Hf3BN2 (space group Cmcm) / r2SCAN / Wulff-shape surface energy Σγ_hkl A_hkl/ΣA_hkl 1.76 J m-2 / dominant facet family's share of the equilibrium crystal shape (ECS) area 58.1 % / flatness of the minimum-surface-energy crystal shape 1.31 / elongation of the Wulff polyhedron 1.02 / energy of formation for a particle 5 nanometres in size -1.340 eV/atom
LaSe2S (space group Cmcm) / r²SCAN+D4 / mass per unit volume 5.62 g/cm³ / formation energy ΔEcp relative to the most competing phases 41 meV/atom / density of states at the Fermi energy 0.17 per eV per atom
Sr3B2S6 (space group C2/c) / r²SCAN+rVV10 / elongation of the Wulff polyhedron 1.06 / flatness of the minimum-surface-energy crystal shape 1.13 / dominant facet family's share of the equilibrium crystal shape (ECS) area 28 % / Wulff-shape surface energy Σγ_hkl A_hkl/ΣA_hkl 0.50 J m-2 / energy of formation for a particle 5 nanometres in size -1.531 eV/atom / equilibrium crystal shape (ECS) sphericity Ψ 0.90
In2Ag2Se3S (space group No. 5), oxygen at an interstitial site / the study of a defect (r²SCAN+rVV10, against HSE06's band edges) / E_form (mid-gap Fermi level, growth conditions favoring the defect) 1.82 eV / ΔEf of the interstitial (EF at mid-gap, μ of the pure element) -0.20 eV
GaFe14Mn (space group No. 221) / r2SCAN / cell volume per atom 12 Å^3/atom
Ca3LiSbO6 (space group No. 167) / r2SCAN / shear modulus of elasticity 56 GPa / E-modulus 142 GPa
InMg2(30-32) (space group No. 189) / r2SCAN / E_surf 0.6 J m-2
Mo5V (space group No. 65) / r2SCAN / mass per unit volume 9.64 g/cm³ / formation energy ΔEcp relative to the most competing phases -2 meV/atom / energy of cohesion 5.53 eV/atom / density of states at the Fermi energy 0.48 per eV per atom
Cu8Sn (space group I4/mmm) / r2SCAN / mass per unit volume 9.19 g/cm³ / formation energy ΔEcp relative to the most competing phases 39 meV/atom / energy of cohesion 3.79 eV/atom / density of states at the Fermi energy 0.29 per eV per atom
ilmenite-type lithium metaarsenate / optB86b-vdW / E_f -1.7 eV/atom
In3Ce(111) (space group No. 221) / RPBE / adsorption energy of atomic oxygen at the GGA-RPBE level -0.98 eV / energy of adsorption of CO (GGA-RPBE) -0.69 eV / E_ads(O) − E_ads(CO) (RPBE) -0.29 eV
WMo (space group Fd-3m) / r2SCAN / E_f 0.0 eV/atom